Calculated properties

formula; symmetry; case; functional; remark; result
AlTaO4; I41md; on the lattice of VTaO4; LAK; -; calculated smallest direct gap 3.296 eV
rhombohedral octalithium plumbate; R-3; +2.25% shear strain between [1-100] and [0001]; PBEsol; doubtful; hole mass (harmonic mean over directions) 1.531 m_e
Al4S3Se3; P2/m; -0.75% uniaxial strain along [100]; LDA; -; calculated band gap 0.46 eV
Pt2SSe3; Pm; Pm order with 33% unlike pairs; rev-vdW-DF2; -; volume 20.0 Å³ per atom
monoclinic Hf₂ZrSe₄Te₂; C2/m; -; PBE; -; density of states within about 0.2 eV of the Fermi level 0.162 states/eV per atom
ordered GaSe₀.₂₅S₀.₇₅; -; nanosheet, -0.8% uniaxial strain in its plane, at right angles to a shortest lattice vector; r2SCAN; doubtful; electron affinity 3.61 eV
Cd2Mg2S3Te; Pmmm; at 2 GPa; PBEsol; -; volume 20.3 Å³ per atom
C14 YOs₂; P6₃/mmc; -4.5% biaxial strain in the (0001) plane, other dimensions held; r2SCAN; -; "mean distance to the nearest neighbour 2.665 Å; shortest distance from Os to its first shell of neighbours 2.462 Å; longest distance from Os to its first shell of neighbours 2.680 Å"